Simulation summary

1. SrSnOTe [Pnma, No. 62], at T = 300 K: r2SCAN+rVV10 50% thermal conductivity accumulation frequency at 100 nm grain size 38 cm⁻¹, 90% thermal conductivity accumulation frequency at 100 nm grain size 141 cm⁻¹